DFT results

Formula, Symmetry, System, Method, Remark, Result
K2BaMnV2O8, "P-3m1, No. 164", "v_V⁰, 28-atom cell", r2SCAN, doubtful: the result may have an error that comes from the set-up or the analysis, largest on-site spin moment 2.889 Bohr magnetons
TiNi2Si2, I4/mmm, -, r2SCAN, -, density of states within about 0.4 eV of the Fermi energy 0.655 states/eV per atom
Mg4MnSTe4, "I-4, No. 82", "(100) surface plane, 14.7 Å film", PBEsol, -, valence band maximum below the vacuum level 5.02 eV
Mg3Y3CuSi2, P-62m, "Lu substituting for Y, 1 in 9", PBEsol, -, energy of substitution 0.21 eV
MgPb2S2Se, "I4/mmm, No. 139", "Pb_i⁰, 30-atom cell, from the pure elements", optB86b-vdW, doubtful: it includes the strain energy of another functional's geometry, formation energy E_f 2.34 eV
La4Zn2O, I4/mmm, "(001) surface, 14.6 Å film", r2SCAN, -, average nearest-neighbor distance ⟨dNN⟩ 2.666 angstrom; slab thickness between the outermost nuclei 12.25 angstrom; minimum interatomic distance 2.384 angstrom
IrCo2Ga, "F-43m, No. 216", "Zn_Co (next to 4 Co and 4 Ir), 1 in 16", PBEsol+DMFT, -, maximum long-time d-shell magnetic moment in the paramagnetic phase 1.789 Bohr magnetons; maximum short-time (τ = 0) d-shell moment 1.983 Bohr magnetons
Sn5Pb3S2Se2Te4, "I4mm, No. 107", -, LDA, doubtful: it includes the strain energy of another functional's geometry, enthalpy of formation -0.42 eV per atom
Ba2Bi2O2Te3, C2/m, "neutral Ba vacancy, 27-atom cell, from the pure elements", r2SCAN+SOC, doubtful: it includes the strain energy of another functional's geometry, formation energy E_f 6.90 eV
NpCl4, I41/amd, "(110) surface, 17.4 Å film", SevenNet-0 (machine-learned potential), -, specific surface energy 0.06 J/m²
RhPt5, "P4/mmm, No. 123", "(110) surface plane, 5.8 Å film", PBEsol, -, vacuum work function 5.69 eV
Pd2AgSn, "Fm-3m, No. 225", "(110) surface plane, 9.0 Å film", rev-vdW-DF2, -, vacuum work function 4.91 eV
Ti3TaC2N2, R-3m, -, HSE06, doubtful: it includes the strain energy of another functional's geometry, enthalpy of formation -1.38 eV per atom
Sc2RhGeSi, C2/m, -, PBEsol, without LO-TO splitting, highest-frequency Γ mode without LO–TO splitting 410 cm⁻¹
TaRh, "P4/mmm, No. 123", -, PET-OMAD-S (machine-learned potential), -, enthalpy of formation -0.48 eV per atom
Fr2ScAgCl6, "Fm-3m, No. 225", "(110) surface plane, 7.3 Å film", r2SCAN, -, electron affinity (EA) 3.16 eV
Sc3CoAu2, "P4/mmm, No. 123", -, mBEEF, -, density of states within about 0.4 eV of the Fermi energy 0.586 states/eV per atom; near-EF spin polarization 3.45 %; largest on-site spin moment 1.455 Bohr magnetons
InTeS, Cmcm, "(010) surface, 13.8 Å film", HSE12s+SOC, -, density of states within about 0.2 eV of the Fermi energy 0.445 states/eV per atom
Ti3MoSi4, "Pmmm, No. 47", "Ta_Mo, 1 in 4", HSE06, -, density of states within about 0.4 eV of the Fermi energy 0.406 states/eV per atom
Zr3IrGa5, P-62m, "(10-10) surface, 23.0 Å film", HISS, -, vacuum work function 3.66 eV
AlIn2Ga5As7Sb, "Pm, No. 6", -, r2SCAN, -, average distance between In and its 4 nearest neighbours 2.638 angstrom; average distance between Al and its 4 nearest neighbours 2.522 angstrom
MgY2Ni9, "C2/m, No. 12", "La_Y, 1 in 6", HSE06, doubtful, energy of substitution -0.26 eV
Nb2CuAl3, "P63/mmc, No. 194", "Pd_Cu, 25% Pd", r2SCAN+SOC, -, density of states within about 0.4 eV of the Fermi energy 0.345 states/eV per atom
CsRbLa2O4, "P-6m2, No. 187", "(11-20) surface plane, 3.7 Å film", r2SCAN, -, specific surface energy 0.55 J/m²